{"formula": "HgCdSe2", "sg": "Cm", "case": "(010) surface, ending in HgCdSe2 over HgCdSe2, from the bulk band edges", "xc": "r2SCAN+rVV10", "VBM depth below vacuum [eV]": 5.71}
{"formula": "Be2SnSiP4", "sg": "I-4", "case": "(101) surface, ending in Be over P and Sn, from the bulk band edges", "xc": "r2SCAN meta-GGA", "VBM depth below vacuum [eV]": 5.30}